First-principles data

PET-OMat-S+D3(BJ) (machine-learned potential) run on GeSSe (P3m1), 2D slab, 2 layers finished: cleaving energy = 0.35 J/m2
DFT (PBE) run on InAlNSb (R3m) finished: mean density of states in a window of roughly ±0.4 eV centred on EF = 0.248 states/eV per atom
DFT (r2SCAN) run on PtTi₂Ba₄O₁₀ (Cmce), neutral Hᵢ, 34-atom cell finished: net spin magnetization integrated over the cell = 1 μ_B, largest local magnetic moment (spin contribution) = 0.445 μ_B
WC run on BC₁₅, 2D slab, close pair (remark: doubtful: it includes the strain energy of another functional's geometry) finished: binding energy Eb of the defect pair (negative for attraction) = 0.876 eV
optB88-vdW run on Hf5ZrC6 (C2/m), neutral C vacancy (next to 4 Hf and 2 Zr), 24-atom cell, from the pure elements (remark: doubtful: it includes the strain energy of another functional's geometry) finished: formation energy E_f = 1.90 eV
BLYP run on SiC (I4̄m2), neutral V_C, under -1.2% of biaxial strain in the (001) plane, 32-atom cell, Si-rich (remark: doubtful: it includes the strain energy of another functional's geometry) finished: formation energy E_f = 3.73 eV
r2SCAN+D3(BJ) run on ZrYCl₂ (R3m) finished: volume per atom = 25.0 Å3/atom
PBE+D3(BJ) run on Mo₂SSe₃ (P3m1), neutral Se_Mo (next to 6 Se), 24-atom cell finished: theoretical widest band gap in the vicinity of the Fermi level = 0.236 eV, theoretical E_LUMO − E_HOMO = 0.000 eV